First-principles data

NiPtCoRu (No. 47), lattice fixed to that of FeCoPtNi / WC / density of states within about 0.2 eV of the Fermi energy 1.551 states/eV per atom / spin polarisation near the Fermi level -12.45 % / largest local magnetic moment (spin contribution) 1.143 Bohr magnetons
Nb₄CN₃ (No. 65), +1.12% [001]/[010] shear strain / PBEsol / density of states within about 0.2 eV of the Fermi energy 0.400 states/eV per atom / strain-induced change in total energy 0.552 meV per atom / shear stress 1.465 GPa
NiCo₂Fe₂ (No. 160) / r2SCAN / density of states within about 0.2 eV of the Fermi energy 0.708 states/eV per atom / spin polarisation near the Fermi level -64.39 % / largest local magnetic moment (spin contribution) 2.753 Bohr magnetons
SbVN₂Cl₂, free-standing 2D crystal, in-plane εxx = εyy = -1.6% / PBEsol / density of states within about 0.2 eV of the Fermi energy 0.405 states/eV per atom / strain-induced change in total energy 4.129 meV per atom
PbMgB₄C₄ (No. 10) / r2SCAN / density of states within about 0.2 eV of the Fermi energy 0.096 states/eV per atom
Nb₂Ta₂C₂TeS (No. 25), uniaxial strain ε = +3% along [010] / revPBE / density of states within about 0.2 eV of the Fermi energy 0.304 states/eV per atom / strain-induced change in total energy 11.11 meV per atom / longitudinal stress in uniaxial tension (+) or compression (−) 7.941 GPa
SnGe₆C (No. 156), uniaxial strain ∥ [0001]: +3%, transverse dimensions constant / PBEsol / density of states within about 0.2 eV of the Fermi energy 0.077 states/eV per atom / strain-induced change in total energy 9.952 meV per atom / longitudinal stress in uniaxial tension (+) or compression (−) 4.886 GPa
Mg5In (P-62m) / r2SCAN (remark: doubtful) / density of states within about 0.2 eV of the Fermi energy 0.433 states/eV per atom